| Crystal | Symmetry | Method | Result | experiment |
|---|---|---|---|---|
| rhombohedral SrIn2N2 | No. 166 | r²SCAN | density 6.51 g/cm³; cohesive energy 3.69 eV/atom | - |
| CaAl2O4 | P21/c | r²SCAN | density 3.00 g/cm³; energy above competing phases 10 meV/atom; cohesive energy 6.26 eV/atom | density 2.981 g/cm³ (298 K) |
| rhombohedral SiB4CP4 | No. 160 | r²SCAN | density 2.99 g/cm³; energy above competing phases 54 meV/atom; cohesive energy 5.45 eV/atom | - |
| hexagonal TaC | No. 194 | r²SCAN | density 14.44 g/cm³; energy above competing phases 18 meV/atom; cohesive energy 8.45 eV/atom; states at Fermi level 0.33 per eV per atom | TaC (B1, Fm-3m): cohesive energy 8.473 eV per atom; TaC (fcc, Fm-3m): density 14.5 g/cm³ |
| trigonal Ba10HgPtV6O24 | No. 156 | r2SCAN+U | density 5.65 g/cm³; energy above competing phases 69 meV/atom | - |
| hexagonal Rh3InBi2 | No. 187 | rev-vdW-DF2 | density 11.21 g/cm³; energy above competing phases 90 meV/atom; states at Fermi level 0.53 per eV per atom | - |
| hexagonal MgTi2WN4 | No. 194 | GGA-PBEsol | density 7.77 g/cm³; energy above competing phases 239 meV/atom; states at Fermi level 0.74 per eV per atom | - |
| orthorhombic ordered SnSb0.5As1.5 | No. 44 | r2SCAN+rVV10 | density 6.58 g/cm³; energy above competing phases 27 meV/atom; cohesive energy 3.19 eV/atom; states at Fermi level 0.31 per eV per atom | - |
| tetragonal CaCdO2 | No. 123 | r²SCAN | density 5.74 g/cm³; cohesive energy 4.46 eV/atom | - |
| monoclinic AgAuSiSe3 | No. 14 | r2SCAN+rVV10 | density 6.04 g/cm³; energy above competing phases 73 meV/atom; cohesive energy 3.55 eV/atom | - |
| tetragonal Mg4NiGe | No. 125 | GGA-PBEsol | density 3.37 g/cm³; states at Fermi level 0.28 per eV per atom | - |
| orthorhombic SrSb4Te6I2 | No. 20 | r²SCAN | density 5.16 g/cm³; energy above competing phases 78 meV/atom; cohesive energy 2.63 eV/atom | - |
| Cs2KFeF6 | Fm-3m | r²SCAN | density 4.27 g/cm³; energy above competing phases -46 meV/atom; cohesive energy 4.18 eV/atom | - |
| Ti3MoZn | I4mm | r²SCAN | density 6.35 g/cm³; energy above competing phases 36 meV/atom; cohesive energy 4.37 eV/atom; states at Fermi level 1.28 per eV per atom | - |
| monoclinic CuMoO4 | No. 8 | r²SCAN | density 4.04 g/cm³; energy above competing phases 93 meV/atom; cohesive energy 5.04 eV/atom | - |
| tetragonal La3Ti2Ge4N11 | No. 106 | r²SCAN | density 5.44 g/cm³; energy above competing phases 25 meV/atom; cohesive energy 5.48 eV/atom | - |
| rhombohedral ordered Ba0.75Ca0.25CeP2 | No. 166 | r²SCAN | density 4.66 g/cm³; energy above competing phases 61 meV/atom; cohesive energy 4.65 eV/atom | - |
| tetragonal Mo5Si3 | - | r²SCAN | density 8.23 g/cm³; energy above competing phases -28 meV/atom; cohesive energy 5.67 eV/atom; states at Fermi level 0.50 per eV per atom | density 8.24 g/cm³ (tetragonal) |
| tetragonal Ca4N2F | No. 123 | r²SCAN | density 2.81 g/cm³; energy above competing phases 191 meV/atom; cohesive energy 4.17 eV/atom; states at Fermi level 0.10 per eV per atom | - |
| monoclinic Na2CaNb3N6 | No. 12 | GGA-PBEsol | density 5.32 g/cm³; energy above competing phases -13 meV/atom; states at Fermi level 0.25 per eV per atom | - |
| cubic Mg2Ir3Ge5 | No. 217 | r²SCAN | density 9.80 g/cm³; energy above competing phases 19 meV/atom; cohesive energy 4.80 eV/atom; states at Fermi level 0.22 per eV per atom | - |
| Li2LaScHg2Sb4 | P-3m1 | r²SCAN | density 6.75 g/cm³; energy above competing phases 46 meV/atom; cohesive energy 2.93 eV/atom | - |
| cubic NF3 | No. 196 | r2SCAN+rVV10 | density 1.34 g/cm³; energy above competing phases 34 meV/atom; cohesive energy 2.40 eV/atom | - |
| orthorhombic V2O5 | No. 43 | r²SCAN | density 2.37 g/cm³; energy above competing phases 52 meV/atom; cohesive energy 5.79 eV/atom | V2O5 (Pmmn): density 3.36 g/cm³ (293 K), cohesive energy 5.56 eV per atom |